formula & method & energy from the start [eV] \\
\hline
Si: silicon with 3 N added, in charge state +1, structure e79817 & PBEsol & -3.70 \\